Computed values

Calculations on Ir on the Ca site in B1 calcia (1 in 16) with TASK yield a total magnetization of the cell of 1.001 μB and a highest spin moment of any atom of 0.815 μB.
With BEEF-vdW, we obtain for Pt6Ni5P(001) (Immm, orthorhombic) (11.5 Å film) (remark: doubtful: it includes the strain energy of another functional's geometry) a surface formation energy of 1.81 J/m2.
Calculations on the (001) surface of Cr6Rh5Pt (Immm) (5.6 Å film) with DFT (PBEsol) (remark: doubtful: the cells may be in different spin or electronic states, so their differences needn't come from the stated change) yield a highest spin moment of any atom of 2.574 μB.
With HISS, we obtain for the (110) surface of Ta2WMn (Fm-3m) (6.6 Å film) a DOS near EF (about ±0.2 eV) of 0.508 states/eV per atom, a spin polarization near EF of -39.21 % and a highest spin moment of any atom of 4.055 μB.